First-principles data

- SiGe in Imm2, S_{Ge} (site 3 of 3), 1 in 15: PBEsol substitution energy 1.08 eV
- Sb2SeSTe in P2/m, Pb_{Sb} (next to 2 S, 1 Se and 3 Te), 1 in 16: r2SCAN+rVV10 (remark: doubtful: it includes the strain energy of another functional's geometry) substitution energy -0.59 eV
- GeSb2Se2Te2 in R3m, Al_{Ge}, 1 in 4: LDA (remark: doubtful: it includes the strain energy of another functional's geometry) substitution energy -0.37 eV
- HfSSe in P2/m, Zr_{Hf} (next to 4 S and 2 Se), under -3% of biaxial strain in the (100) plane ({0001} on the underlying hexagonal axes), 1 in 8: LDA (remark: doubtful: it includes the strain energy of another functional's geometry) substitution energy 0.08 eV